AlH3 (R-3c), at 1.5 GPa by PBEsol -> elastic constant C33 133.3 GPa, elastic constant C44 61.56 GPa, Poisson's ratio (Hill) 0.091, v_L (polycrystal) 8.375 km/s, v_t (polycrystal) 5.617 km/s, Debye temperature from elastic constants 924.4 K